Within B2GP-PLYP-D3(BJ)//ωB97X-D3(BJ), the splitting of a free SiF₃I molecule into neutral SiF₂I and F fragments (remark: not checked against measurements) is found to have a bond dissociation energy at 0 K of 6.66 eV.
Within CCSD(T)//ωB97X-D3(BJ), the gas-phase dissociation norbornadiene → C7H7 (SMILES C1=CC2C=C[C]1C2) + H (parent molecule: bicyclo[2.2.1]hepta-2,5-diene) (remark: not checked against measurements) is found to have a bond dissociation energy at 0 K of 4.65 eV.